Simulation summary

## LiH2N (space group Fddd, orthorhombic)
PBE+D3 results
E − E(I-4): 0.20 meV/atom

## ZnGa2S4 (space group P-42m, tetragonal)
PBEsol+D3 results
remark: doubtful: it includes the strain energy of another functional's geometry
E − E(I-4): 6.38 meV/atom